Formula  Symmetry  Case  Functional  Remark  Result
gaseous MgMe(OH)⁻  -  doublet, anion of: hydroxo(methyl)magnesium  ωB97X-D3(BJ)  -  Hirshfeld charge q(Mg) -0.03 e; sum of Hirshfeld atomic charges over the CH3 ligand -0.48 e; hydroxo ligand Hirshfeld charge q(OH) -0.49 e; Hirshfeld ρ_s(Mg) 0.81; Hirshfeld spin population on CH₃ 0.12; spin population (Hirshfeld) of the hydroxido ligand 0.06
hydrolytic cleavage by H3O⁺(aq) of the Si–O bond in Si(NH2)2(OH)-OSiH3 (a molecular model of SiO_xN_y)  -  with 3 extra explicit water molecules and 1 M etchant, via an associative route  ωB97M-V/C-PCM//B3LYP-D4  this method missed its lab check; in ωB97M-V/SMD it lies below a neighboring minimum, so is no barrier from that side  ΔG of TS2 vs. separated reactants (H transfer, 25 °C) -10.3 kJ/mol
O2/Rh(111)  -  -  optB88-vdW//rev-vdW-DF2  the same calculation in rev-vdW-DF2 missed its lab check on binding energies; some starts fell apart, so it may be short-lived  harmonic-oscillator adsorption free energy at 10 Pa, 200 °C -0.51 eV; harmonic-oscillator adsorption free energy at 10 Pa, 300 °C -0.26 eV; harmonic-oscillator adsorption free energy at 10 Pa, 400 °C -0.02 eV
bare TiN(100) vs. amorphous Al2O3 (7.2 OH nm⁻²)  -  initial uptake of dicarbonyl(methylcyclopentadienyl)(nitrosyl)molybdenum after the inhibitor bis(dimethylamino)dimethylsilane (100 Pa; a layer with a one-molecule gap in each cell wherever it stays), p_precursor = 10 Pa  transition-state theory on r2SCAN+rVV10 (no better than guessing on published processes)  this method missed its lab check on sticking probabilities; first steps on ideal surfaces, not a film's selectivity; one patch of a glass that a learned potential made; the slab has a lower form; this approach missed its lab check on selectivity; uptake on TiN(100) may be too high  decades of uptake selectivity, TiN(100) over Al2O3, at 150 °C 10.3
clean Ru(0001)  -  pentakis(dimethylamido)tantalum adsorbed on a full inhibitor layer of aniline (bound by aniline → C6H6N* + ½ H2; 1.9 per nm²), less one molecule per cell,, supercell area of 1.57 nm²  transition-state theory on r2SCAN+rVV10  not checked against measurements; with estimated vibrations  k_B T² d ln k_des/dT for molecular desorption at 250 °C 1.27 eV; log10(A_des / s⁻¹) for molecular desorption at 250 °C 19.6; log10 of the molecular desorption rate constant in s⁻¹ at 150 °C 4.4; log10 of the molecular desorption rate constant in s⁻¹ at 250 °C 7.4; log10 of the molecular desorption rate constant in s⁻¹ at 350 °C 9.3
zinc-blende GaP  -  interstitial H atom, charge -1, C3v symmetry, local vibrational mode: the highest of 2, mainly a stretch of Ga-H  HSE06 at r2SCAN's lattice  rough, as the stretch pulls hard on its neighbours  vibrational wavenumber in the harmonic approximation using a cell with 64 sites and a single k point 1290 1/cm
complex of one NO molecule with a free-standing hexagonal BN monolayer whose pore (one missing six-atom ring) is lined by 6 H atoms, one per rim atom  -  at the transition state for permeation  rev-vdW-DF2 on r2SCAN+rVV10 geometries  the molecule can also react with the sheet  total magnetization 1 μ_B
an adlayer of Al(CH3) on Al-terminated RuAl(100)  -  1.07 nm² cell  RPBE//rev-vdW-DF2  not checked against measurements; at best metastable in rev-vdW-DF2  E_f per adsorbate at 11.2 nm⁻² (average, referenced to Al(s), CH4(g) and H2(g)) 1.30 eV
gas-phase reaction Al(NEt2)3 → AlH(NEt2)2 + EtN=CHMe  -  -  transition-state theory on CCSD(T)//PBE0-D3(BJ)  not checked against measurements  common logarithm of the unimolecular rate coefficient in the high-pressure limit (s⁻¹), 200 °C -4.8; common logarithm of the unimolecular rate coefficient in the high-pressure limit (s⁻¹), 300 °C -1.7; common logarithm of the unimolecular rate coefficient in the high-pressure limit (s⁻¹), 400 °C 0.5
bare (10-10)-oriented AlN surface  -  ordered monolayer of the thiol C8H18S (R-SH → RS* + H*, R = octyl, H* on a surface anion), 4.32 molecules per square nanometre, with 2 in the computational cell  optB88-vdW on rev-vdW-DF2 geometries  not checked against measurements  reaction energy per molecule relative to the uncoated surface and gas-phase molecules (negative = favorable) -3.83 eV
a single W adatom on Ag(111)  -  -  transition-state theory on r2SCAN+rVV10  this method missed its lab check on barriers; only a scale, as the barrier is under 3 kT  site-to-site jump frequency per path along the easiest direction at 25 °C 2.5e+11 s⁻¹; site-to-site jump frequency per path along the easiest direction at 100 °C 3.3e+11 s⁻¹; site-to-site jump frequency per path along the easiest direction at 250 °C 4.6e+11 s⁻¹; site-to-site jump frequency per path along the easiest direction at 400 °C 5.6e+11 s⁻¹
Mo(110) with 8.0 O per nm² on its terrace  -  etch step *MoO2 + *O → MoO3(g) (the Mo is an adatom, and takes O from the terrace), 1.12 nm² cell  r2SCAN+rVV10  not checked against measurements; a higher saddle may lie on the way; the saddle may be that of another motion  forward activation energy 0.60 eV; barrier for the reverse step, starting from the adsorbed products 0.26 eV; overall energy barrier, desorption included (largest energy rise from any state to any later state) 5.64 eV
non-crystalline In-Ga oxide of metal composition In:Ga = 1:1  -  O atom (bonded to 2 In and 1 Ga at 1.89 to 2.19 Å), defect-free, melt-quenched sample 1  LAK on r2SCAN geometries  such values missed their lab check; a learned potential made the glass  C_Q(¹⁷O) 4.60 MHz
Si(100) (2×1) reconstructed surface with every dimer atom capped by one H  -  reaction Si-H* + SiH3Cl → Si-Cl* + SiH4, surface cell area 1.18 nm², p = 10 Pa  transition-state theory on HSE06-D3(BJ)//r2SCAN+rVV10  not checked against measurements  base-10 logarithm of the product desorption rate constant in s⁻¹ at 250 °C 12.6
cubic Cu  Fm-3m  substitutional-interstitial W-O pair (W on the Cu site), supercell of 108 sites, pair distance 3.11 Å, 3 shared host neighbours, O with 6 neighbouring Cu  r2SCAN  not checked against measurements  binding energy of the complex (positive if association is favoured) -0.215 eV
H interstitial in amorphous Ga-Zn-O (Ga:Zn = 1:1)  -  realization no. 5 of the 162-atom cell, electron chemical potential at the CBM, atomic reference ½H2  HSE06  a learned potential made the glass; the activation energy is too high, to judge by measurements  E_f + E_m (lowest formation energy, long-range migration barrier), q = +1 0.89 eV